[r2SCAN+rVV10] clean W(110), Si2Cl6 adsorbed, slab cell with a surface area of 1.13 nm² (remark: a lower, reacted state exists): shortest distance from the molecule's Cl to the surface's W = 2.79 Å, net Bader charge of the adsorbed molecule = -0.29 e